{"compound": "Zr8NO2", "system": "(10-10) film, thickness ≈ 12 Å, indices referred to the ordered cell, S substituted for the outermost O", "method": "HSE06", "average DOS within approximately ±0.2 eV of the Fermi level [states/eV per atom]": 0.587}
{"compound": "TaRh2Ni(100) surface", "space_group": "I4/mmm", "system": "5.8 Å thick film", "method": "PBEsol", "average DOS within approximately ±0.2 eV of the Fermi level [states/eV per atom]": 0.908}
{"compound": "Rh2Pd", "space_group": "I4/mmm", "system": "(100) surface, 8.1 Å film", "method": "r2SCAN+SOC", "average DOS within approximately ±0.2 eV of the Fermi level [states/eV per atom]": 1.740}
{"compound": "ZrNbGa(100) surface", "space_group": "P4/nmm", "system": "7.6 Å thick film", "method": "optB88-vdW", "average DOS within approximately ±0.2 eV of the Fermi level [states/eV per atom]": 0.965}
{"compound": "HfNbAu(100) surface", "space_group": "P4/nmm", "system": "5.1 Å thick film", "method": "r2SCAN", "average DOS within approximately ±0.2 eV of the Fermi level [states/eV per atom]": 0.983}
{"compound": "Y8Ti", "space_group": "I4/mmm", "method": "PBEsol", "average DOS within approximately ±0.2 eV of the Fermi level [states/eV per atom]": 1.422, "shear modulus (VRH average) [GPa]": 24.46, "Young's modulus E in the Hill approximation [GPa]": 62.13, "second-order elastic constant C11 [GPa]": 83.11, "second-order elastic constant C12 [GPa]": 15.94, "second-order elastic constant C13 [GPa]": 36.15}
{"compound": "CaYPt2(110) surface", "space_group": "Amm2", "system": "10.0 Å thick film", "method": "optB88-vdW", "average DOS within approximately ±0.2 eV of the Fermi level [states/eV per atom]": 0.479}
{"compound": "TaNb2Co9(0001) surface", "space_group": "R-3m", "system": "12.3 Å thick film", "method": "SOGGA", "average DOS within approximately ±0.2 eV of the Fermi level [states/eV per atom]": 0.964, "spin polarization P close to the Fermi level [%]": -33.83, "highest spin moment of any atom [μB]": 1.056}
{"compound": "Sc5Ru4Pt(101) surface", "space_group": "P4/mmm", "system": "6.2 Å thick film", "method": "r2SCAN", "average DOS within approximately ±0.2 eV of the Fermi level [states/eV per atom]": 0.692}
{"compound": "Zr2Ti2CrN5(110) surface", "space_group": "I4mm", "system": "8.7 Å thick film", "method": "HSE06", "remark": "not the ground state", "average DOS within approximately ±0.2 eV of the Fermi level [states/eV per atom]": 0.198, "spin polarization P close to the Fermi level [%]": -31.93, "highest spin moment of any atom [μB]": 3.134}
{"compound": "Ag2PdSn", "space_group": "P-6m2", "system": "(11-20) surface, 7.5 Å film", "method": "HSE06", "remark": "doubtful", "average DOS within approximately ±0.2 eV of the Fermi level [states/eV per atom]": 0.338}
{"compound": "Y3NiGa3Si2", "space_group": "P-62m", "system": "(10-10) surface, 5.9 Å film", "method": "r2SCAN+rVV10", "average DOS within approximately ±0.2 eV of the Fermi level [states/eV per atom]": 0.298}
{"compound": "Ag8Sn(001) surface", "space_group": "I4/mmm", "system": "4.1 Å thick film", "method": "r2SCAN+SOC", "remark": "doubtful", "average DOS within approximately ±0.2 eV of the Fermi level [states/eV per atom]": 0.336}
{"compound": "Y2CoSi2(010) surface", "space_group": "C2/m", "system": "8.2 Å thick film", "method": "PBEsol", "average DOS within approximately ±0.2 eV of the Fermi level [states/eV per atom]": 0.793, "spin polarization P close to the Fermi level [%]": -0.72, "highest spin moment of any atom [μB]": 0.049}
{"compound": "PtNi2Si3(11-20) surface", "space_group": "R3m", "system": "7.4 Å thick film", "method": "HSE06", "average DOS within approximately ±0.2 eV of the Fermi level [states/eV per atom]": 0.260}
{"compound": "Ag3Te(10-11) surface", "space_group": "P6_3/mmc", "system": "10.6 Å thick film", "method": "AM05", "average DOS within approximately ±0.2 eV of the Fermi level [states/eV per atom]": 0.175}